Compound	Space group	Theory	Magnetic moment [μB per atom]
YMg30CrO32	P4/mmm	r2SCAN+U	0.08
CoHfRhSn	F-43m, cubic	DFT-r2SCAN	0.50
Cu4IrZr5	P4/mmm, tetragonal	DFT-r2SCAN	0.00
K2PaSe6Y2	C2/m, monoclinic	r2SCAN+rVV10	0.09
BaMnSe4Sr2	Cmcm, orthorhombic	r2SCAN+rVV10	0.00
B2CdCu2O6	P21/c, monoclinic	r2SCAN+U	0.00
Cl8In2SnU	P-1, triclinic	r2SCAN+rVV10	0.17
Rh2VZn	P4/mmm, tetragonal	DFT-r2SCAN	0.26
Fe2RhTa	P4/mmm, tetragonal	DFT-r2SCAN	0.96
CsRbCoBr4	P21/m	r2SCAN+U+rVV10	0.00
TiVZn6	P-6m2	DFT-r2SCAN	0.00
RbGaVF6	P312	r2SCAN+U	0.00
ScTi2InN	P4/mmm	DFT-r2SCAN	0.00
Cs3F9Hg2Na	P-3m1, trigonal	DFT-r2SCAN	0.07
Ag3La7	P63mc, hexagonal	DFT-r2SCAN	0.00
AgCl6CuOs	P-31c, trigonal	DFT-r2SCAN	0.00